With LAK on r2SCAN geometries, we obtain for an In atom (bonded to 5 O; 3.29 Å from the defect) at an O vacancy (charge +2; the missing O was bonded to 1 In, 2 Ga and 1 Zn; nearest metals Ga at 2.2 Å, Ga at 2.2 Å, In at 2.3 Å, Zn at 2.7 Å and In at 3.3 Å) in InGaZnO₄ in the amorphous phase (remark: such values missed their lab check, which had only other elements; a learned potential made the glass; the sign means little, as η is near 1) a C_Q(¹¹⁵In) of 65 MHz.